{"formula": "chlorine-terminated Si(110) surface", "case": "reaction GeH4(g) + Cl* → GeH3* + HCl(g) (exchange with a surface group; the two bonds swap partners) at a surface Si atom, 1.25 nm² supercell", "xc": "transition-state theory on rev-vdW-DF2//r2SCAN+rVV10", "remark": "not checked against measurements; includes the strain of a crowded layer", "log10 of the rate of crossing the barrier in s⁻¹ (from the gas at 1 Torr, per free site, 400 °C)": -21.3, "log10 of the rate of crossing the barrier in s⁻¹ (from the gas at 1 Torr, per free site, 600 °C)": -15.8, "log10 of the rate of crossing the barrier in s⁻¹ (from the gas at 1 Torr, per free site, 800 °C)": -12.3, "log10 of the rate of crossing the barrier in s⁻¹ (from the gas at 1 Torr, per free site, 1000 °C)": -9.8}
{"formula": "SiO2(101) (α-cristobalite) with a trimethylsilyl (TMS) coverage of 2.4 nm⁻², bound through O, and an OH coverage of 2.4 nm⁻²", "case": "etch step (*O)Si(CH3)3 + HCl(g) → (*O)SiCl(CH3)2 + CH4(g) (HCl replacing CH3), 1.63 nm² supercell", "xc": "transition-state theory on HSE06-D3(BJ)//r2SCAN+rVV10", "remark": "r2SCAN+rVV10 missed its lab check on barriers", "log10 of the rate of crossing the barrier in s⁻¹ (from the gas at 1 Torr, per free site, 25 °C)": -21.5, "log10 of the rate of crossing the barrier in s⁻¹ (from the gas at 1 Torr, per free site, 250 °C)": -11.3, "log10 of the rate of crossing the barrier in s⁻¹ (from the gas at 1 Torr, per free site, 600 °C)": -5.8, "log10 of the rate constant of crossing the barrier in s⁻¹ (from the adsorbed state, 25 °C)": -19.1, "log10 of the rate constant of crossing the barrier in s⁻¹ (from the adsorbed state, 250 °C)": -5.7, "log10 of the rate constant of crossing the barrier in s⁻¹ (from the adsorbed state, 600 °C)": 1.3}